Task: estimate the HSE06 hybrid DFT result for a Ru_i center in m-ZrO2 (with the pure elements as reservoirs) (remark: a lower state may be missing; an unsure finite-size correction; a hybrid suits this metal reservoir poorly; not checked against measurements).
Answer: formation energy E_f of the defect with charge +5 for a Fermi level at the top of the valence band -5.62 eV

Task: estimate the harmonic transition-state theory on RPBE//rev-vdW-DF2 result for SiH(CH3)3(ads) → Si(CH3)3(ads) + H(ads) on the Mo(110) surface (remark: the path may rise further; it probably has a faster way to split; only an estimate, as no saddle converged).
Answer: 300 °C reverse rate constant per site at unit coverages, log10(k/s⁻¹) 0.3 and log10 of the reactive uptake coefficient per gas-surface collision at T = 300 °C -10.9

Q: What does r²SCAN+rVV10 give for SiMe3Cl adsorbed on amorphous Si2N2O with 1.7 NH2, 3.4 OH and 3.4 NH per nm² (coverage 0.85 per nm², intact) (remark: one small patch, and a learned potential made the glass; the surface is metastable, as it has a lower form)?
A: The net Bader charge of the adsorbate is 0.02 e and the vacuum level shift upon adsorption is -0.29 eV.

Q: What does RPBE + transition-state theory with r²SCAN vibrations give for Si–vacancy pair on the V sublattice in VSi2 (P6222) (remark: the same calculation in r2SCAN missed its lab check on diffusion in compounds; a lower path may exist; uses lower magnetic states in which it wasn't relaxed)?
A: The log10 of the defect diffusion coefficient along the c axis in cm²/s at 300 °C is -36.9.